Simulation summary

When monoclinic barium orthothiosilicate (Ba2SiS4) (P21/m, No. 11) is calculated with DD-RSH-CAM with spin-orbit coupling, the theoretical Eg is 4.95 eV.
We ran r2SCAN on Ti3InC2 MAX phase and found that its bulk modulus is 161 GPa.